wurtzite AlN, Ti_Al-Ge_Al complex, global-minimum configuration found for each charge state | hybrid DFT (HSE06) (remark: not checked against measurements) | change in charged-state formation energy at EF = VBM, q = +1, hydrostatic ΔV/V = -1.5% 106 meV | change in charged-state formation energy at EF = VBM, q = +1, hydrostatic ΔV/V = +1.5% -102 meV | change in defect formation energy at -2% biaxial strain in the (001) plane for charge state +1, with the Fermi level at the VBM 97 meV | change in defect formation energy at +2% biaxial strain in the (001) plane for charge state +1, with the Fermi level at the VBM -95 meV | change in defect formation energy at -1% strain under uniaxial stress along [100] for charge state +1, most favorable orientation, Fermi level at the VBM 5 meV | change in defect formation energy at +1% strain under uniaxial stress along [100] for charge state +1, most favorable orientation, Fermi level at the VBM -27 meV